Q: What does r2SCAN give for alpha-Th2Fe7 (space group P63/mmc)?
A: The nearest neighbours (Fe–Fe) is 2.51 Å and the nearest neighbours (Th–Fe) is 2.98 Å.

Task: estimate the r²SCAN+U+rVV10 result for K2PtCl6-type Rb2MoBr6.
Answer: nearest neighbours (Mo–Br) 2.55 Å and nearest neighbours (Rb–Br) 3.70 Å

Task: estimate the r²SCAN+rVV10 result for Y6Si2SbSe3 (space group C2/m).
Answer: nearest neighbours (Y–Si) 2.83 Å, nearest neighbours (Y–Se) 2.90 Å and nearest neighbours (Y–Sb) 2.98 Å

Task: estimate the r2SCAN result for Mn4Cu2Ga3 (space group P-6m2).
Answer: nearest neighbours (Cu–Ga) 2.44 Å, nearest neighbours (Mn–Ga) 2.44 Å and nearest neighbours (Mn–Mn) 2.67 Å

Task: estimate the r²SCAN+rVV10 result for C10H16O2 (space group P21).
Answer: nearest neighbours (H–O) 0.98 Å, nearest neighbours (C–H) 1.09 Å, nearest neighbours (C–C) 1.34 Å and nearest neighbours (C–O) 1.41 Å

Task: estimate the r2SCAN result for Mg2Pd5GaSi2 (space group P4/mbm).
Answer: nearest neighbours (Pd–Si) 2.40 Å, nearest neighbours (Pd–Ga) 2.66 Å and nearest neighbours (Mg–Si) 2.72 Å

Q: What does r²SCAN+rVV10 give for Ni2SnTe3 (space group P-3m1)?
A: The nearest neighbours (Ni–Te) is 2.52 Å and the nearest neighbours (Ni–Sn) is 2.65 Å.

Task: estimate the r2SCAN result for ScInTeO6 (space group P312).
Answer: nearest neighbours (Te–O) 1.94 Å, nearest neighbours (In–O) 2.15 Å and nearest neighbours (Sc–O) 2.16 Å

Q: What does r²SCAN+rVV10 give for C12H13N3O4S (space group P-1)?
A: The nearest neighbours (C–S) is 1.67 Å.

Q: What does r2SCAN give for La3Al3Si (space group Imm2)?
A: The nearest neighbours (Al–Si) is 2.47 Å, the nearest neighbours (Al–Al) is 2.57 Å, the nearest neighbours (La–Si) is 3.24 Å and the nearest neighbours (La–Al) is 3.26 Å.

Q: What does r2SCAN give for La5Rh2In (space group I4/mcm)?
A: The nearest neighbours (La–Rh) is 2.97 Å and the nearest neighbours (La–In) is 3.47 Å.

Task: estimate the r2SCAN result for Ba2NiSi3 (space group P-62m).
Answer: nearest neighbours (Ni–Si) 2.39 Å, nearest neighbours (Ba–Ni) 3.29 Å and nearest neighbours (Ba–Si) 3.34 Å

Task: estimate the r²SCAN+rVV10 result for RbMnSe2 (space group I-4m2).
Answer: nearest neighbours (Mn–Se) 2.45 Å and nearest neighbours (Rb–Se) 3.50 Å

Q: What does r2SCAN give for NaLa2AlS5 (space group Cmc21)?
A: The nearest neighbours (Al–S) is 2.24 Å, the nearest neighbours (Na–S) is 2.70 Å and the nearest neighbours (La–S) is 2.83 Å.

Task: estimate the r2SCAN result for La2Ru2Ga2C (space group C2/m).
Answer: nearest neighbours (Ru–C) 1.87 Å, nearest neighbours (Ru–Ga) 2.49 Å and nearest neighbours (La–C) 2.80 Å

Q: What does r2SCAN give for SrPd3As2 (space group C2/m)?
A: The nearest neighbours (Pd–As) is 2.47 Å and the nearest neighbours (Sr–As) is 3.21 Å.

Q: What does r²SCAN+U give for Bi5FeTi3O15 (space group Cm)?
A: The nearest neighbours (Ti–O) is 1.74 Å, the nearest neighbours (Fe–O) is 1.91 Å and the nearest neighbours (Bi–O) is 2.16 Å.

Q: What does r2SCAN give for CoNi2Zn (space group P4/mmm)?
A: The nearest neighbours (Co–Ni) is 2.45 Å and the nearest neighbours (Zn–Zn) is 2.54 Å.

Q: What does r2SCAN give for LiUTiS4 (space group Imma)?
A: The nearest neighbours (Li–S) is 2.43 Å, the nearest neighbours (Ti–S) is 2.50 Å and the nearest neighbours (U–S) is 2.69 Å.

Q: What does r2SCAN give for Zr6NiSb2 (space group P-62m)?
A: The nearest neighbours (Zr–Ni) is 2.62 Å and the nearest neighbours (Zr–Sb) is 3.00 Å.

Task: estimate the r2SCAN result for ordered Ta2.5Nb0.5Ru2 (space group C2/m).
Answer: nearest neighbours (Ta–Ru) 2.70 Å and nearest neighbours (Ta–Nb) 2.74 Å

Q: What does r2SCAN give for ScTiIr2 (space group P4/mmm)?
A: The nearest neighbours (Ti–Ir) is 2.66 Å and the nearest neighbours (Sc–Ir) is 2.84 Å.

Task: estimate the r²SCAN+rVV10 result for NaCaPaS4 (space group Imma).
Answer: nearest neighbours (Pa–S) 2.57 Å, nearest neighbours (Na–S) 2.70 Å and nearest neighbours (Ca–S) 2.80 Å

Q: What does r2SCAN give for CsTl2BiF6 (space group P21/c)?
A: The nearest neighbours (Bi–F) is 2.27 Å, the nearest neighbours (Tl–F) is 2.68 Å and the nearest neighbours (Cs–F) is 2.91 Å.